Computed values

At the DD-PBE0 on HSE06 geometries level, the F–F complex (Fᵢ–Fᵢ) in 4H-SiC (4H phase, -1 charge state, spin-1/2 state, near-Cs symmetry) (remark: this charge is never the stable one) shows a summed spin population Σρ(C) of 0.83 electrons, a summed spin population Σρ(F) of 0.09 electrons and a summed spin population Σρ(Si) of 0.08 electrons.

According to r2SCAN on HSE06 geometries, a substitutional Mg impurity in diamond (C) (S = 1/2 center, net charge -1, symmetry ~C3v) has a summed spin population Σρ(C) of 0.94 electrons and a summed spin population Σρ(Mg) of 0.06 electrons.

According to DD-PBE0 on HSE06 geometries, Pt on Si's site next to interstitial C in diamond cubic Si (space group Fd-3m) (charge -1, spin 1/2, about Cs symmetry) has a summed spin population Σρ(C) of 0.53 electrons, a summed spin population Σρ(Pt) of 0.00 electrons and a summed spin population Σρ(Si) of 0.47 electrons.

According to r2SCAN on HSE06 geometries, a C substitutional on Si in β-Si₃N₄ (q = -1, S = 1/2, approximately C1 symmetry) (remark: this charge is never the stable one) has a summed spin population Σρ(C) of 0.65 electrons, a summed spin population Σρ(N) of 0.19 electrons and a summed spin population Σρ(Si) of 0.16 electrons.